[HISS] substitutional nitrogen (N_O) near the interface in an amorphous Al2O3-on-InGaZnO4 stack, both layers amorphous, at a depth of 0.2 Å in amorphous InGaZnO4 from interface 1 (remark: one site in one model; shallow levels aren't counted; includes a wider rearrangement of the stack; its depth differs with its charge): stable charge state q at E_F = E_V (amorphous InGaZnO4) = 7 e
[r²SCAN ΔSCF on r²SCAN+rVV10 geometries] bare (111)-oriented copper surface, C atom (in CH3; bonded to 3 H, and to Cu of the surface) of the adsorbed product of the step AlMe* → Al* + Me* (earlier: AlMe3 monomer dissociates at its bond to Me, then the fragment gives Me to the face), adsorption density 1.14 nm⁻² (remark: not checked against measurements; the product may have lower forms): ΔBE(C 1s) vs. C bonded to 3 H and Al in AlMe3(g) (adsorbate-free surface work function added) = -2.07 eV, initial-state part of the C 1s shift (relative to C bonded to 3 H and Al in gaseous AlMe3, after adding the adsorbate-free surface's work function) = 0.78 eV, final-state (screening) part of the C 1s shift (relative to C bonded to 3 H and Al in gaseous AlMe3, after adding the adsorbate-free surface's work function) = -2.85 eV
[r²SCAN] amorphous form of Ga2O3, O atom (bonded to 3 Ga; 3.95 Å from the defect) at an O vacancy (charge 0; the missing O was bonded to 3 Ga; nearest metals Ga at 1.4 Å, Ga at 1.7 Å, Ga at 2.3 Å, Ga at 3.0 Å and Ga at 3.6 Å) (remark: not checked against measurements; a learned potential made the glass; with the core hole its sign may differ): O 1s XPS binding energy shift (initial-state approximation) referenced to the mean of all O sites in the defect-free film = 0.38 eV, initial-state contribution to the O 1s binding energy shift, referenced to the same atom with no defect present = 0.00 eV
[HSE] monoclinic HfO2 (P21/c), Y on Hf's site next to interstitial H, net spin 1 μB at charge -1 and 0 μB at charge -2, in a metastable form at charge -1 (remark: one charge is never the lowest (negative U); the pair isn't bound at some charges; such barriers missed their lab check, and real ones can be far lower): classical electron-capture energy barrier from the crossing of the configuration-coordinate curves, initial charge -1 = 0.12 eV, Marcus activation energy for electron capture by the defect in charge state -1 = 0.15 eV
[r²SCAN with half a core hole] amorphous multicomponent oxide with In, Ga and Zn cations in a mole ratio of 2:1:3, mean spectrum of 8 random O atoms, sample 2, generated by quenching, no defect introduced, smeared by 1 eV, energy axis anchored to the peak position measured for ZnO (remark: such values missed their lab check; a learned potential made the glass): onset energy of the oxygen K-edge NEXAFS spectrum at the 0.25 Mb level = 531.85 eV, O K-edge absorption centroid position in the 528–548 eV window = 538.65 eV, 1st peak energy in O K-XANES (of 2 peaks) = 534.9 eV, O K-edge photoabsorption peak location (no. 2 of 2) = 537.9 eV
[r²SCAN] rutile TiO2, mercury atom occupying a titanium lattice site, overall spin moment 1 μB when the defect charge is +1, 0 μB when it is 0 (remark: one charge is never the lowest (negative U); depends on the cell's size; this method missed its lab check): (+1/0) CTL above the VBM = 0.36 eV, (+1/0) CTL below the CBM = 1.86 eV
[ωB97M-V//ωB97X-D3(BJ)] bimolecular gas-phase exchange Sc(CH3)Br2 + Al(CH3)3 → Sc(CH3)2Br + Al(CH3)2Br (remark: not checked against measurements): ΔH_r(T = 298 K) = 55.6 kJ mol⁻¹, reaction Gibbs free energy (T = 100 °C, p = 1 bar) = 48.4 kJ mol⁻¹, reaction Gibbs free energy (T = 200 °C, p = 1 bar) = 46.4 kJ mol⁻¹, reaction Gibbs free energy (T = 300 °C, p = 1 bar) = 44.3 kJ mol⁻¹, reaction Gibbs free energy (T = 400 °C, p = 1 bar) = 42.1 kJ mol⁻¹
[HSE] cubic Y2O3, defect pair of a fluorine atom occupying an oxygen lattice site and an yttrium-site vacancy, charge -1, spin 1/2, on the Y site with 6 O at a mean 2.28 Å, about C1 symmetry, nucleus: O with 3 Y at 2.15 to 2.21 Å, 3.19 Å from the atom with the most spin (remark: this charge is never the stable one): p-projected spin magnetization within the atom's PAW sphere = 0.021 electrons
[rev-vdW-DF2] bare (110)-oriented tantalum surface, ordered monolayer of the carboxylic acid C13H23F3O2 (R-COOH → RCOO* + ½ H2, R = 12,12,12-trifluorododecyl), grafting density 3.26 molecules/nm², 1 per simulation cell (remark: a carboxylate has bent over, and binds through its carbon too): count of tail torsion angles in the gauche state = 0 per cell, average number of bonds to the surface = 7 per molecule, average O–Ta bond length (molecule–surface) = 2.14 Å, average C–Ta bond length (molecule–surface) = 2.60 Å
[DD-RSH-CAM] ferroelectric LiTaO3 (R3c, rhombohedral), niobium atom occupying a lithium lattice site (remark: a further charge may be stable): maximum stable charge state, q_max = 4 e, lowest stable charge state q = -2 e
[r²SCAN] amorphous In-Ga-Zn oxide (In:Ga:Zn = 1:2:1), O atom (bonded to 2 Ga and 1 Zn; 3.19 Å from the defect) at an O vacancy (charge +2; the missing O was bonded to 2 Ga and 1 Zn; nearest metals Ga at 1.9 Å, Zn at 2.3 Å, Ga at 2.6 Å, Zn at 3.2 Å and Zn at 3.2 Å) (remark: not checked against measurements; a learned potential made the glass; without the cell's charged background, about 0.2 eV higher per unit of positive charge; with the core hole its sign may differ): O 1s XPS binding energy shift (initial-state approximation) referenced to the mean of all O sites in the defect-free film = 0.33 eV, initial-state contribution to the O 1s binding energy shift, referenced to the same atom with no defect present = 0.00 eV
[r²SCAN] NiSi2 (Fm-3m), interstitial Ti (remark: not checked against measurements): heat of solution of Ti from bulk titanium = -0.41 eV